Crystal & Symmetry & Case & Method & Calculated E$_{gap}$ [eV] & measured \\
\hline
Na2BaS2 & P-3m1 & - & r2SCAN meta-GGA & 3.56 & - \\
BaAl$_2$Te$_4$ & I422, no. 97 & - & HSE06 hybrid DFT & 2.31 & - \\
CdSO4 & No. 88 & - & HSE06 hybrid DFT & 4.86 & - \\
BaBeP$_2$O$_7$ & C2, no. 5 & - & DD-r2SCANH with spin-orbit coupling & 9.88 & - \\
Mn$_3$RhAl$_4$ & Im-3m, no. 229 & - & r2SCAN meta-GGA & 0.00 & - \\
LaSeBr & P2$_1$/c, no. 14 & - & DD-r2SCANH with spin-orbit coupling & 3.79 & - \\
elpasolite Rb$_2$NaScF$_6$ & - & - & DD-r2SCANH with spin-orbit coupling & 13.05 & - \\
YCuZn2Te4 & R3m & - & HSE06 hybrid DFT & 1.10 & - \\
Rb$_2$Tl$_2$In & I4/mmm, no. 139 & - & r2SCAN+rVV10 & 0.00 & - \\
Li5Tc3O13 & P21 & start: r²SCAN & GW (G0W0 from r2SCAN) & 2.98 & - \\
Al(HF2)F2 & R3 & - & HSE06 hybrid DFT & 10.13 & - \\
Cd$_3$PCl$_3$ & P-3m1, no. 164 & - & HSEsol & 2.93 & Cd3PCl3 (phase not stated): optical gap 2.7 eV (UV-visible absorption) \\
TlCu$_3$S$_2$ & C2/m, no. 12 & - & HSE06 hybrid DFT & 1.16 & - \\
Ti2FeCu & Fm-3m & - & DFT (PBE) & 0.00 & - \\
rhombohedral CaUO$_4$ & - & - & HSE06 hybrid DFT & 3.80 & - \\
KLiTe & P63/mmc & - & QSGW & 4.83 & - \\